DFT results

We ran r²SCAN on orthorhombic Zr2Fe2Al in #65 and found that its mean Bader effective charge Q_B of Zr is 1.26 e, its mean Bader effective charge Q_B of Fe is -1.09 e and its mean Bader effective charge Q_B of Al is -0.34 e.

When La3Mg2Pt2AuIn in Amm2 is calculated with r²SCAN, the mean Bader effective charge Q_B of La is 1.43 e, the mean Bader effective charge Q_B of Mg is 1.39 e, the mean Bader effective charge Q_B of Pt is -2.18 e, the mean Bader effective charge Q_B of Au is -2.46 e and the mean Bader effective charge Q_B of In is -0.25 e.

We ran r²SCAN on Ba4GeSb in C2/c and found that its mean Bader effective charge Q_B of Ba is 0.98 e, its mean Bader effective charge Q_B of Ge is -1.94 e and its mean Bader effective charge Q_B of Sb is -2.00 e.

When orthorhombic ScAsS in #62 is calculated with r²SCAN, the mean Bader effective charge Q_B of Sc is 1.77 e, the mean Bader effective charge Q_B of As is -0.51 e and the mean Bader effective charge Q_B of S is -1.26 e.

We ran r²SCAN on tetragonal LaYS2 in #123 and found that its mean Bader effective charge Q_B of La is 1.57 e, its mean Bader effective charge Q_B of Y is 1.74 e and its mean Bader effective charge Q_B of S is -1.65 e.

We ran r²SCAN on Cr9CoB6 in I4/m and found that its mean Bader effective charge Q_B of Cr is 0.72 e, its mean Bader effective charge Q_B of Co is 0.01 e and its mean Bader effective charge Q_B of B is -1.08 e.

We ran r2SCAN+U on rhombohedral Ga2CrVO6 in #146 and found that its mean Bader effective charge Q_B of Ga is 1.99 e, its mean Bader effective charge Q_B of Cr is 1.88 e, its mean Bader effective charge Q_B of V is 1.97 e and its mean Bader effective charge Q_B of O is -1.30 e.

When monoclinic KCoVCl6 in #5 is calculated with r2SCAN+U+rVV10, the mean Bader effective charge Q_B of K is 0.88 e, the mean Bader effective charge Q_B of Co is 1.28 e, the mean Bader effective charge Q_B of V is 1.79 e and the mean Bader effective charge Q_B of Cl is -0.66 e.

We ran r²SCAN on monoclinic TaO(PO4) in #9 and found that its mean Bader effective charge Q_B of Ta is 3.14 e, its mean Bader effective charge Q_B of P is 3.92 e and its mean Bader effective charge Q_B of O is -1.41 e.

We ran r2SCAN+rVV10 on monoclinic Cs3GeCl6 in #14 and found that its mean Bader effective charge Q_B of Cs is 0.87 e, its mean Bader effective charge Q_B of Ge is 1.50 e and its mean Bader effective charge Q_B of Cl is -0.69 e.

When triclinic MnVCl6 in #1 is calculated with r2SCAN+U+rVV10, the mean Bader effective charge Q_B of Mn is 1.59 e, the mean Bader effective charge Q_B of V is 1.78 e and the mean Bader effective charge Q_B of Cl is -0.56 e.

When Nb2NiSe6 in C2/m is calculated with r2SCAN+rVV10, the mean Bader effective charge Q_B of Ni is 0.34 e, the mean Bader effective charge Q_B of Nb is 1.67 e and the mean Bader effective charge Q_B of Se is -0.61 e.

When orthorhombic Nb12Sn3Bi in #47 is calculated with r²SCAN, the mean Bader effective charge Q_B of Nb is 0.32 e, the mean Bader effective charge Q_B of Sn is -0.96 e and the mean Bader effective charge Q_B of Bi is -1.02 e.

When cubic ZrNi4Rh in #216 is calculated with r²SCAN, the mean Bader effective charge Q_B of Zr is 1.74 e, the mean Bader effective charge Q_B of Ni is -0.28 e and the mean Bader effective charge Q_B of Rh is -0.61 e.

We ran r²SCAN on triclinic AgPtF6 in #2 and found that its mean Bader effective charge Q_B of Ag is 1.28 e, its mean Bader effective charge Q_B of Pt is 2.10 e and its mean Bader effective charge Q_B of F is -0.56 e.

We ran r2SCAN+rVV10 on triclinic C20H44N4NiO4P2S4 in #2 and found that its mean Bader effective charge Q_B of S is -0.59 e.